Simulation summary

We ran PBEsol+DMFT on ordered TiIn0.5Al0.5 in P4/mmm, No. 123 and found that its highest long-lived on-site d-electron moment in the paramagnetic (PM) phase is 0.310 Bohr magnetons, its largest equal-time local magnetic moment of any d shell is 1.666 Bohr magnetons and its m*/m_band is 1.334.
We ran PBEsol+DMFT on AlRu3Sc2 in Cmmm, No. 65 and found that its highest long-lived on-site d-electron moment in the paramagnetic (PM) phase is 0.125 Bohr magnetons, its largest equal-time local magnetic moment of any d shell is 1.433 Bohr magnetons and its m*/m_band is 1.157.
We ran PBEsol+DMFT on AsGeRu2Y in I4mm, No. 107 and found that its highest long-lived on-site d-electron moment in the paramagnetic (PM) phase is 0.019 Bohr magnetons, its largest equal-time local magnetic moment of any d shell is 1.454 Bohr magnetons and its m*/m_band is 1.082.
We ran PBEsol+DMFT on CoPtSe4 in P2/m, No. 10 (uniaxially strained by -3% along [010]) and found that its highest long-lived on-site d-electron moment in the paramagnetic (PM) phase is 0.082 Bohr magnetons, its largest equal-time local magnetic moment of any d shell is 1.337 Bohr magnetons and its m*/m_band is 1.103.
When AgCuNiTa in I-4m2, No. 119 (cell parameters taken from TaRhNiCu) is calculated with PBEsol+DMFT, the highest long-lived on-site d-electron moment in the paramagnetic (PM) phase is 0.130 Bohr magnetons, the largest equal-time local magnetic moment of any d shell is 1.024 Bohr magnetons and the m*/m_band is 1.130.
We ran PBEsol+DMFT on Cl6CsMoNa in P312, No. 149 and found that its highest long-lived on-site d-electron moment in the paramagnetic (PM) phase is 1.866 Bohr magnetons and its largest equal-time local magnetic moment of any d shell is 2.258 Bohr magnetons.
We ran PBEsol+DMFT on InNi2Zr in P63/mmc, No. 194 and found that its highest long-lived on-site d-electron moment in the paramagnetic (PM) phase is 0.060 Bohr magnetons, its largest equal-time local magnetic moment of any d shell is 1.015 Bohr magnetons and its m*/m_band is 1.195.
When NbNiCo4 in F-43m (on the lattice of NbIrCo4) is calculated with PBEsol+DMFT, the highest long-lived on-site d-electron moment in the paramagnetic (PM) phase is 0.553 Bohr magnetons, the largest equal-time local magnetic moment of any d shell is 1.763 Bohr magnetons and the m*/m_band is 1.967.
We ran PBEsol+DMFT on CoNiTa4 in I422, No. 97 (uniaxially strained by +1.5% along [001]) and found that its highest long-lived on-site d-electron moment in the paramagnetic (PM) phase is 0.082 Bohr magnetons, its largest equal-time local magnetic moment of any d shell is 1.443 Bohr magnetons and its m*/m_band is 1.056.
We ran PBEsol+DMFT on lithium iron(III) oxide in C2/m, No. 12 and found that its highest long-lived on-site d-electron moment in the paramagnetic (PM) phase is 4.711 Bohr magnetons and its largest equal-time local magnetic moment of any d shell is 4.737 Bohr magnetons.
When MnSe in Pmc21 (on the lattice of MnS) is calculated with PBEsol+DMFT, the highest long-lived on-site d-electron moment in the paramagnetic (PM) phase is 4.682 Bohr magnetons and the largest equal-time local magnetic moment of any d shell is 4.716 Bohr magnetons.
When vanadium digermanide in I4/mmm, No. 139 is calculated with PBEsol+DMFT, the highest long-lived on-site d-electron moment in the paramagnetic (PM) phase is 0.196 Bohr magnetons, the largest equal-time local magnetic moment of any d shell is 1.901 Bohr magnetons and the m*/m_band is 1.249.
We ran PBEsol+DMFT on Cs2FI3V in Immm, No. 71 (uniaxial strain ∥ [010]: +3%, transverse dimensions constant) and found that its highest long-lived on-site d-electron moment in the paramagnetic (PM) phase is 2.995 Bohr magnetons and its largest equal-time local magnetic moment of any d shell is 3.039 Bohr magnetons.
We ran PBEsol+DMFT on Ca2Rh in I4/mcm, No. 140 and found that its highest long-lived on-site d-electron moment in the paramagnetic (PM) phase is 0.000 Bohr magnetons, its largest equal-time local magnetic moment of any d shell is 0.908 Bohr magnetons and its m*/m_band is 1.024.
When S2Se2VW in Cm, No. 8 is calculated with PBEsol+DMFT, the highest long-lived on-site d-electron moment in the paramagnetic (PM) phase is 0.328 Bohr magnetons, the largest equal-time local magnetic moment of any d shell is 1.826 Bohr magnetons and the m*/m_band is 1.230.
When Cd2CuTi2Zr in I4/mmm, No. 139 (cell parameters taken from ZrTi2CuIn2) is calculated with PBEsol+DMFT, the highest long-lived on-site d-electron moment in the paramagnetic (PM) phase is 0.798 Bohr magnetons, the largest equal-time local magnetic moment of any d shell is 1.868 Bohr magnetons and the m*/m_band is 1.537.
When AuRhS2 in R-3m, No. 166 is calculated with PBEsol+DMFT, the highest long-lived on-site d-electron moment in the paramagnetic (PM) phase is 0.025 Bohr magnetons and the largest equal-time local magnetic moment of any d shell is 1.161 Bohr magnetons.
When 3R-molybdenum diselenide in R3m, No. 160 is calculated with PBEsol+DMFT, the highest long-lived on-site d-electron moment in the paramagnetic (PM) phase is 0.000 Bohr magnetons and the largest equal-time local magnetic moment of any d shell is 1.756 Bohr magnetons.
When NiPtSe4 in P2/m, No. 10 is calculated with PBEsol+DMFT, the highest long-lived on-site d-electron moment in the paramagnetic (PM) phase is 0.086 Bohr magnetons, the largest equal-time local magnetic moment of any d shell is 0.985 Bohr magnetons and the m*/m_band is 1.094.
We ran PBEsol+DMFT on H6Rb3Rh in Fm-3m, No. 225 (uniaxial strain ∥ [110]: -2.4%, transverse dimensions constant) and found that its highest long-lived on-site d-electron moment in the paramagnetic (PM) phase is 0.000 Bohr magnetons and its largest equal-time local magnetic moment of any d shell is 1.054 Bohr magnetons.
We ran PBEsol+DMFT on S4Ti5 in I4/m, No. 87 and found that its highest long-lived on-site d-electron moment in the paramagnetic (PM) phase is 0.211 Bohr magnetons, its largest equal-time local magnetic moment of any d shell is 1.625 Bohr magnetons and its m*/m_band is 1.246.
When Cu3In2Ni in P-3m1, No. 164 (-1.2% isotropic strain within the (10-10) plane) is calculated with PBEsol+DMFT, the highest long-lived on-site d-electron moment in the paramagnetic (PM) phase is 0.054 Bohr magnetons, the largest equal-time local magnetic moment of any d shell is 0.941 Bohr magnetons and the m*/m_band is 1.141.
We ran PBEsol+DMFT on O6Sn2Ti in P-31m, No. 162 and found that its highest long-lived on-site d-electron moment in the paramagnetic (PM) phase is 0.016 Bohr magnetons and its largest equal-time local magnetic moment of any d shell is 1.132 Bohr magnetons.
When Co4NiPt in P6/mmm, No. 191 (under 9 GPa) is calculated with PBEsol+DMFT, the highest long-lived on-site d-electron moment in the paramagnetic (PM) phase is 1.069 Bohr magnetons, the largest equal-time local magnetic moment of any d shell is 1.702 Bohr magnetons and the m*/m_band is 2.645.